| crystal | symmetry | case | theory | remark | result |
|---|---|---|---|---|---|
| a shorted capacitor of polar (Pca21) Hf0.5Zr0.5O2 (001) between Ta(110) electrodes | - | 8 cation planes thick, ordered alloy, bcc Ta strained to fit the film, abrupt single-domain model, polarization counted from cubic fluorite | PBEsol on r2SCAN+rVV10 geometries | the same calculation in r2SCAN+rVV10 missed its lab check; includes any change in the interface's bonding | switching-induced shift of the electron injection barrier (P away from minus toward the electrode) -0.53 eV |
| otherwise H-terminated Si(001)-(2×1) with nonrebonded SB steps | - | reaction SiCl3* + H* → SiCl2* + HCl(g) (elimination from an adsorbed fragment; the group's Cl leaves with the other site's H) at two neighbouring atoms of a step's edge (Si-SiCl3 and Si-H), surface cell area 4.73 nm² | rev-vdW-DF2//r2SCAN+rVV10 | not checked against measurements; a lower path may exist; the path's product lies well above the lowest | Ea,rev (from adsorbed products) 0.47 eV |
| a free-standing (001) film of 6 cation layers cut from polar orthorhombic (Pca21) Hf0.5Zr0.5O2 | - | polar axis c, Hf and Zr in alternate planes, 1×2 cell, with 2 × (OH⁻ added on the positive face and H⁺ added on the negative face), doped with 1 Ce for Hf per 53 Å² cell, dopants in the outermost cation layer at the polarization's negative face | r2SCAN+rVV10 | not checked against measurements | average bond-vector distortion on doping, cation layer 1 counted from the P⁺ face 0.01 angstrom; average bond-vector distortion on doping, cation layer 2 counted from the P⁺ face 0.01 angstrom; average bond-vector distortion on doping, cation layer 3 counted from the P⁺ face 0.02 angstrom; average bond-vector distortion on doping, cation layer 4 counted from the P⁺ face 0.04 angstrom; average bond-vector distortion on doping, cation layer 5 counted from the P⁺ face 0.20 angstrom; average bond-vector distortion on doping, cation layer 6 counted from the P⁺ face 0.34 angstrom |
| amorphous indium gallium zinc oxide with an atomic ratio of In:Ga:Zn = 1:4:1 | - | O atom (bonded to 1 In, 1 Ga and 1 Zn at 1.84 to 2.07 Å), sample 6, generated by quenching, no defect introduced | HSE06 on r2SCAN geometries | such values missed their lab check; a learned potential made the glass; the sign means little, as η is near 1 | ¹⁷O quadrupolar coupling constant C_Q 5.88 MHz |
| amorphous In-Zn oxide (In:Zn = 1:5) | - | Zn atom (bonded to 4 O; 2.42 Å from the defect) at interstitial H (charge +1; as a hydroxyl; nearest metals Zn at 2.4 Å, Zn at 2.4 Å, Zn at 2.6 Å, Zn at 2.6 Å and In at 2.7 Å) | HSE06 on r2SCAN geometries | such values missed their lab check; a learned potential made the glass | C_Q (e²qQ/h) of ⁶⁷Zn -14.8 MHz |
| rock-salt AlN co-doped with 16.7 at.% Be and 16.7 at.% Sn (cation basis) | - | fully relaxed, single Al32Be8Sn8N48 SQS | PBEsol | the same calculation in r2SCAN+rVV10 missed its lab check | energy relative to the wurtzite phase 350.6 meV per formula unit |
| gaseous COS | - | name: carbonyl sulfide | binary-encounter-Bethe (BEB) theory on G0W0 levels//ωB97X-D3(BJ) | not checked against measurements | total electron-impact ionization cross section at 100 eV 6.09 Å²; total electron-impact ionization cross section at 200 eV 4.92 Å²; total electron-impact ionization cross section at 500 eV 2.93 Å²; total electron-impact ionization cross section at 1000 eV 1.79 Å² |
| reaction Ru(PhEt)(chd)* → Ru(cyclo[C(CH2CH2)CHCHCHCHCH])(chd)* + H* on Ru(10-15) precovered with 11.8 H per nm² | - | 1.69 nm² cell, PhEt: ethylbenzene, chd: 1,3-cyclohexadiene | harmonic transition-state theory on optB88-vdW//rev-vdW-DF2 | the same calculation in rev-vdW-DF2 missed its lab check on clean surfaces' barriers; any barrier to entering the layer is left out; may be too fast, as any rise to the separated fragments isn't counted | log10 of the reactive sticking coefficient at 300 °C, neglecting site blocking by the layer 0.0 |
| clean (010)-oriented NiSi surface (Pnma convention, b shorter than a and c) | - | surface Si atom (bonded to 4 Ni and Si, and to Cl of the adsorbate; level with the adsorbate-free surface's top heavy atom) beside intact adsorbed AlMeCl2, adsorbed at a surface density of 0.89 × 10¹⁴ per cm² | r2SCAN+rVV10 | the thin slab distorts; the surface is metastable, as it has a lower form; at best metastable, as a reacted form is lower | shortest Si–Ni bond length 2.27 angstrom; longest Si–Ni bond length 2.41 angstrom; Si-Si bond distance 2.44 angstrom; length of the Si-Cl bond to the adsorbed species 2.29 angstrom |
| H_i in the interfacial region of Si3N4 on Si(111) | - | depth of 1.3 Å in amorphous Si3N4 from interface 2, 1 N neighbor(s) in charge state +1, 1 N neighbor(s) in charge state -1 | TASK | one site in one model; its rebonding leaves an atom further out short of a bond; the H stays a proton, with its electrons on the stack's own atoms; not converged with the cell's size; the same calculation in HSE06 missed its lab check | thermodynamic charge-state transition energy (0/-1) from the top of the silicon valence band 0.86 eV |
| Ru2Al3 | I4/mmm | Os on Al's site, the lowest of the inequivalent sites, rich limits set by the pure elements or spontaneous vacancies, ignoring other compounds | r²SCAN | not checked against measurements | heat of solution of bulk osmium at the Ru-rich limit 1.19 eV; heat of solution of bulk osmium at the Al-rich limit 2.46 eV |
| SiH3CH3 adsorbate on the silicon-terminated (111) face of C54-structured TiSi2 already covered by 8.8 additional silicon atoms per square nanometer | - | 1.36 nm² surface supercell | r2SCAN+rVV10//rev-vdW-DF2 | the same calculation in rev-vdW-DF2 missed its lab check on clean surfaces; it binds differently on the clean surface | change in adsorbate binding energy from the clean surface (positive = weakened, negative = strengthened) 0.17 eV |